Simulation summary

We ran DFT (PBE) on a neutral Al vacancy in monoclinic ordered Sc0.5Al0.5BN2 [Pm] (32-atom cell) and found that its computed width of the largest electronic gap close to E_F is 1.594 eV and its computed occupied-unoccupied gap is 0.000 eV.
When Br incorporated on the Se sublattice in pyrite-type OsSe2 (1 in 16) is calculated with DFT (PBE) (remark: doubtful: it includes the strain energy of another functional's geometry), the substitution energy E_sub is 0.9 eV.
When WSn3S8 [R-3m] is calculated with MACE-MPA-0 (machine-learned potential), the heat of formation is -0.4 eV/atom.
We ran DFT (PBE) on orthorhombic Co4Fe (001) [Immm] (18.9 Å film) and found that its work function Φ is 4.4 eV.
When orthorhombic Ga2NbTi (110) [Pmmm] (11.4 Å film) is calculated with DFT-LDA, the work function Φ is 4.8 eV.
When the neutral N self-interstitial in wurtzite AlN [P63mc] (48-atom cell, N-rich) is calculated with r2SCAN+D4 (remark: doubtful: it includes the strain energy of another functional's geometry), the defect formation enthalpy ΔH_f is 4.8 eV.
When a neutral In vacancy (next to 1 N) in monoclinic In6NP5 [P2] (24-atom cell) is calculated with DFT (PBE), the largest local magnetic moment (spin contribution) is 0.355 Bohr magnetons.
We ran PET-OMAD-S (machine-learned potential) on orthorhombic Li3NbS2Te2 [Cmm2] and found that its bulk modulus is 10 GPa.
When rhombohedral GeSb2Te4 (10-11) [R-3m] (11.0 Å film) is calculated with PET-OMAD-S (machine-learned potential), the surface formation energy is 0.3 J m⁻².
We ran DFT (PBEsol) on FeB-type SiZr (010) (7.5 Å film) and found that its average DOS within approximately ±0.2 eV of the Fermi level is 0.466 states/eV per atom.
We ran r2SCAN+D3(BJ) on Bi incorporated on the Te sublattice in hexagonal ordered GaTe0.5Se0.5 [P-6m2] (1 in 8) (remark: doubtful) and found that its total spin moment m_s of the cell is 0.451 Bohr magnetons and its largest local magnetic moment (spin contribution) is 0.085 Bohr magnetons.
We ran DFT (PBEsol) on TiW3Fe8 [P3m1] (remark: doubtful: it includes the strain energy of another functional's geometry) and found that its heat of formation is 0.0 eV/atom.